First-principles data

Q: What does one-shot HSE06 on r2SCAN+rVV10 orbitals and geometries give for a freestanding (111)-oriented Hf₀.₅Zr₀.₅O₂ thin film 2 cation layers thick, cut from the ferroelectric orthorhombic Pca2_1 phase (polar direction c, Hf/Zr/Hf/Zr plane sequence, 1×2 slab cell, O²⁻ addition (positive face) and removal (negative face), 1 of each per 91 Å² cell) (remark: not checked against measurements; it may have no barrier to the lower form; only metastable; the k-mesh can miss a band edge)?
A: The surface ionization energy at the positive end of the polarization is 7.34 eV, the VBM depth below the vacuum level of the negative polar face is 6.93 eV, the electron affinity (EA) on the face with positive polarisation charge is 3.30 eV, the electron affinity of the negative polar surface is 2.88 eV and the calculated VBM–CBM gap (counting any surface states) is 4.0 eV.